First-principles data

Within GGA-PBEsol, a neutral Ag vacancy (site 2 of 2) in CaAg2TeSe4 (Imma) (32-atom cell, from the pure elements) is found to have a defect formation enthalpy ΔHf of 0.28 eV.

Within r2SCAN+D3(BJ), a neutral Hf vacancy in Hf6In2N (Fm-3m) (36-atom cell, from the pure elements) is found to have a defect formation enthalpy ΔHf of 2.19 eV.

A neutral W vacancy defect (next to 4 Ta and 4 W) in MoW₂Ta (Pmmm) (32-atom supercell, referenced to the pure elements) was studied in PET-OMat-S (machine-learned potential), where its defect formation enthalpy ΔHf equals 3.54 eV.

Within GGA-PBEsol, a neutral Ge-on-Ir antisite (4-fold site) in Y4Ir7Ge6 (Im-3m) (34-atom cell, from the pure elements) is found to have a defect formation enthalpy ΔHf of 0.64 eV.

A neutral Al vacancy defect (next to 1 As and 3 Sb) in AlGa₃As₃Sb (R3m) (48-atom supercell, referenced to the pure elements) was studied in GAM (remark: doubtful: it includes the strain energy of another functional's geometry), where its defect formation enthalpy ΔHf equals 0.06 eV.

Within r²SCAN, the neutral C self-interstitial in magnesium carbonate (P321) (45-atom supercell, referenced to the pure elements) is found to have a defect formation enthalpy ΔHf of 5.19 eV.

Within HSE, a neutral Nb vacancy defect (site 3 of 3) in V₂WNb₃C₆ (Pm) (24-atom supercell, referenced to the pure elements) (remark: doubtful: it includes the strain energy of another functional's geometry) is found to have a defect formation enthalpy ΔHf of 4.56 eV.

A neutral La vacancy (site 2 of 2) in La2YScO6 (Pm) (30-atom cell, from the pure elements) was studied in r²SCAN, where its defect formation enthalpy ΔHf equals 11.50 eV.

Within PET-MAD-S 1.6 (machine-learned potential), a neutral Se vacancy defect (site 5 of 6) in MoZrPdSe₆ (Cm) (27-atom supercell, referenced to the pure elements) (remark: doubtful: it includes the strain energy of another functional's geometry) is found to have a defect formation enthalpy ΔHf of 1.62 eV.

A neutral Ni antisite on the Pd site in Ni₂PdS₄ (I4₁/amd) (28-atom supercell, referenced to the pure elements) was studied in GGA-PBEsol, where its defect formation enthalpy ΔHf equals -0.27 eV.

A neutral Al vacancy defect (site 6 of 6) in Al₆PAs₃Sb₂ (P3m1) (48-atom supercell, referenced to the pure elements) was studied in r2SCAN+rVV10 (remark: doubtful: it includes the strain energy of another functional's geometry), where its defect formation enthalpy ΔHf equals 2.35 eV.

Within r2SCAN+SOC, a neutral Si vacancy defect (site 2 of 2) in ordered Sn₀.₂Ge₀.₆Si₀.₂ (Cm) (30-atom supercell, referenced to the pure elements) (remark: doubtful: it includes the strain energy of another functional's geometry) is found to have a defect formation enthalpy ΔHf of 2.74 eV.

Within GGA-PBEsol, a neutral Ga vacancy (site 3 of 4) in Ga4AlSb5 (Cm) (30-atom cell, from the pure elements) (remark: doubtful) is found to have a defect formation enthalpy ΔHf of 1.89 eV.

Within SG4, a neutral Pt vacancy defect in PdPt₂F₉ (P321) (36-atom supercell, referenced to the pure elements) (remark: doubtful: it includes the strain energy of another functional's geometry) is found to have a defect formation enthalpy ΔHf of 1.10 eV.

A neutral Hg antisite on the Se site in Hg₄SSe₂Te (I4̄2m) (32-atom supercell, referenced to the pure elements) was studied in PET-MAD-S 1.6 (machine-learned potential), where its defect formation enthalpy ΔHf equals 1.55 eV.

Within MACE-MPA-0 (machine-learned potential), a neutral Ag-on-Au antisite (5-fold site) in La2Au3AgSi4 (P-4m2) (30-atom cell, from the pure elements) is found to have a defect formation enthalpy ΔHf of 0.86 eV.

A neutral Mg vacancy defect (site 3 of 3) in Cd₃Mg₃S₂Te₄ (P1) (36-atom supercell, referenced to the pure elements) was studied in r2SCAN+D3(BJ)-ATM, where its defect formation enthalpy ΔHf equals 4.59 eV.

Within rev-vdW-DF2, a neutral Al vacancy (4-fold site) in IrAl6Si2 (P31m) (27-atom cell, from the pure elements) (remark: doubtful: it includes the strain energy of another functional's geometry) is found to have a defect formation enthalpy ΔHf of 1.63 eV.

Within GGA-PBEsol, a neutral Ta vacancy defect (site 2 of 3) in Ta₅HfC₆ (P3̄m1) (48-atom supercell, referenced to the pure elements) is found to have a defect formation enthalpy ΔHf of 4.68 eV.

Within optPBE-vdW, a neutral Ta vacancy (site 1 of 3) in Ta3Mo3C4 (P4mm) (40-atom cell, from the pure elements) (remark: doubtful: it includes the strain energy of another functional's geometry) is found to have a defect formation enthalpy ΔHf of 4.15 eV.

A neutral Ga vacancy (site 2 of 2) in InGa2B2Sb5 (Cm) (30-atom cell, from the pure elements) was studied in r²SCAN (remark: doubtful: it includes the strain energy of another functional's geometry), where its defect formation enthalpy ΔHf equals 1.27 eV.

A neutral Ca antisite on the Sc site in In₉Sc₂Ca (P4/mmm) (24-atom supercell, referenced to the pure elements) was studied in HSE (remark: doubtful: it includes the strain energy of another functional's geometry), where its defect formation enthalpy ΔHf equals 0.19 eV.

Within HSE, a neutral Co antisite on the Cu site in Cu₂CoZr (I4/mmm) (36-atom supercell, referenced to the pure elements) (remark: doubtful: it includes the strain energy of another functional's geometry) is found to have a defect formation enthalpy ΔHf of 0.67 eV.

Within PBEsol+D3, a neutral Al antisite on the Ga site (site 2 of 3) in Al₂Ga₃InSb₆ (C2) (36-atom supercell, referenced to the pure elements) (remark: doubtful: it includes the strain energy of another functional's geometry) is found to have a defect formation enthalpy ΔHf of -0.02 eV.

Within r²SCAN, a neutral Ca vacancy (13-fold site) in Ca2Pb (Pnma) (24-atom cell, Pb-rich) (remark: doubtful: it includes the strain energy of another functional's geometry) is found to have a defect formation enthalpy ΔHf of 0.69 eV.

A neutral K-on-Sr antisite (site 2 of 2) in KSr2InBr6 (R3) (30-atom cell, from the pure elements) was studied in HSE (remark: doubtful: it includes the strain energy of another functional's geometry), where its defect formation enthalpy ΔHf equals 2.78 eV.

A neutral Sr antisite on the Ca site in PtCaSr (F4̄3m) (48-atom supercell, referenced to the pure elements) was studied in r2SCAN+D3(BJ)+SOC, where its defect formation enthalpy ΔHf equals 0.09 eV.

Within DFT-LDA, a neutral Al antisite on the Cu site (10-fold site) in Al₂Cu₉Y₃ (C2/m) (28-atom supercell, referenced to the pure elements) (remark: doubtful: it includes the strain energy of another functional's geometry) is found to have a defect formation enthalpy ΔHf of -0.71 eV.

A neutral Se antisite on the Pb site (next to 2 S, 1 Se and 3 Te) in Pb₅S₂SeTe₂ (C2/m) (30-atom supercell, referenced to the pure elements) was studied in DFT-LDA (remark: doubtful: it includes the strain energy of another functional's geometry), where its defect formation enthalpy ΔHf equals 1.67 eV.

A neutral Ag vacancy defect (14-fold site) in Ag₆BaP₂ (P4/mmm) (36-atom supercell, referenced to the pure elements) was studied in r2SCAN+SOC (remark: doubtful: it includes the strain energy of another functional's geometry), where its defect formation enthalpy ΔHf equals 0.92 eV.

Within HSE, a neutral As vacancy defect (site 3 of 3) in Ga₅InAs₃Sb₃ (Pmm2) (24-atom supercell, referenced to the pure elements) (remark: doubtful: it includes the strain energy of another functional's geometry) is found to have a defect formation enthalpy ΔHf of 3.34 eV.

Within HSE, a neutral Si vacancy in MoGeSi (P4/nmm) (24-atom cell, from the pure elements) (remark: doubtful: it includes the strain energy of another functional's geometry) is found to have a defect formation enthalpy ΔHf of 3.14 eV.